Simulation summary

Within rev-vdW-DF2, an adlayer of CO on Si-terminated NbSi2(10-12) (1.53 nm² cell) (remark: not checked against measurements; the surface itself rearranges; at best metastable in rev-vdW-DF2; a forced packing, past saturation) is found to have a mean adsorption energy per adsorbate (negative if bound) (13.7 per nm²) of -0.60 eV.
Within rev-vdW-DF2, NO on RhAl(110) with mixed Al/Rh termination (periodic surface cell of 1.01 square nanometres) (remark: not checked against measurements; lies above a mixture of thinner and denser layers in rev-vdW-DF2) is found to have a mean adsorption energy per adsorbate (negative if bound) (8.9 per nm²) of -1.48 eV and a mean adsorption energy per adsorbate (negative if bound) (9.9 per nm²) of -1.46 eV.
Within RPBE//rev-vdW-DF2, an adlayer of CH3 on Co/Si-terminated CoSi(100) (1.17 nm² cell) (remark: not checked against measurements; the surface itself rearranges; lies above a mixture of thinner and denser layers in rev-vdW-DF2) is found to have a mean adsorption energy per adsorbate (negative if bound) (12.8 per nm²) of -0.43 eV.
Within rev-vdW-DF2, an adlayer of CH3 on Si/Ti-terminated Ti5Si3(0001) (1.44 nm² cell) (remark: not checked against measurements; the program warned about an electronic state) is found to have a mean adsorption energy per adsorbate (negative if bound) (0.7 per nm²) of -3.22 eV, a mean adsorption energy per adsorbate (negative if bound) (5.6 per nm²) of -2.28 eV, a mean adsorption energy per adsorbate (negative if bound) (6.9 per nm²) of -2.16 eV and a mean adsorption energy per adsorbate (negative if bound) (8.3 per nm²) of -2.05 eV.
CH3 on CoSi2(110) with mixed Co/Si termination (periodic surface cell of 1.21 square nanometres) was studied in optB88-vdW//rev-vdW-DF2 (remark: not checked against measurements), where its mean adsorption energy per adsorbate (negative if bound) (0.8 per nm²) equals -2.28 eV, its mean adsorption energy per adsorbate (negative if bound) (3.3 per nm²) equals -2.18 eV, its mean adsorption energy per adsorbate (negative if bound) (4.9 per nm²) equals -2.17 eV, its mean adsorption energy per adsorbate (negative if bound) (6.6 per nm²) equals -2.11 eV, its mean adsorption energy per adsorbate (negative if bound) (8.2 per nm²) equals -2.02 eV and its mean adsorption energy per adsorbate (negative if bound) (9.9 per nm²) equals -1.94 eV.
Within r2SCAN+rVV10//rev-vdW-DF2, the ruthenium (10-11) surface with adsorbed CO (periodic surface cell of 0.93 square nanometres) is found to have a mean adsorption energy per adsorbate (negative if bound) (1.1 per nm²) of -2.37 eV, a mean adsorption energy per adsorbate (negative if bound) (4.3 per nm²) of -2.24 eV, a mean adsorption energy per adsorbate (negative if bound) (7.6 per nm²) of -2.24 eV, a mean adsorption energy per adsorbate (negative if bound) (9.7 per nm²) of -2.21 eV, a mean adsorption energy per adsorbate (negative if bound) (11.9 per nm²) of -2.06 eV and a mean adsorption energy per adsorbate (negative if bound) (15.1 per nm²) of -1.80 eV.
Within rev-vdW-DF2, the rhodium (111) surface with adsorbed NH3 (periodic surface cell of 1.01 square nanometres) is found to have a mean adsorption energy per adsorbate (negative if bound) (7.0 per nm²) of -0.60 eV.
the nickel (111) surface with adsorbed AlCl (periodic surface cell of 0.85 square nanometres) was studied in RPBE//rev-vdW-DF2 (remark: not checked against measurements; a forced packing, past saturation), where its mean adsorption energy per adsorbate (negative if bound) (11.8 per nm²) equals -1.53 eV.